Calculated properties

Q: What does v2-sregTM give for SrCa3Te2S2 in Cmmm?
A: The harmonic average of the effective mass of holes over crystal directions is 0.416 m_0.

Task: estimate the HISS+SOC result for Hg3SSeTe in Cm (on the lattice of Cd3SSeTe) (remark: doubtful: so small a gap may close between the k-points).
Answer: calculated energy band gap 0.07 eV